Simulation summary

Within HSE06, monoclinic Tm5V2O12 in No. 12 (remark: 4f moments left out) is found to have a sizes of the largest moments within atomic spheres (V) of 0.41 μB.